| crystal | symmetry | system | theory | remark | bulk elastic modulus [GPa] |
|---|---|---|---|---|---|
| Ba2Y2O5 | C2/m | - | MACE-MPA-0 (machine-learned potential) | - | 97 |
| Ga2Al4N3P3 | Cm | - | PET-OMAD-S (machine-learned potential) | - | 118 |
| KHgCl3 | Pm-3m | - | DFT-r2SCAN | - | 34 |
| W2NbS5Te | P3m1 | - | GFN1-xTB (tight binding) | - | 67 |
| L12 CoNi3 | Pm-3m | - | DFT-PBEsol | doubtful: the cell is unstable against strain in DFT | 237 |
| NbSn3SSe7 | P3m1 | - | rVV10 | - | 36 |
| ZrW2 | P63/mmc | on the lattice of TiW2 | DFT-PBEsol | - | 294 |
| TaCo | R-3m | - | DFT-HSE06 | doubtful: the cell is unstable against strain in DFT | 162 |
| Ba2SrGaO | P4/mmm | - | MACE-MPA-0 (machine-learned potential) | - | 32 |
| YRu2Zn3 | P6/mmm | - | PET-OMAD-S (machine-learned potential) | - | 137 |
| Fe4As3PSe4 | P-1 | P-1 order with 50% unlike pairs | MACE-MPA-0 (machine-learned potential) | - | 130 |
| SnGe | Pmma | - | GFN1-xTB (tight binding) | - | 67 |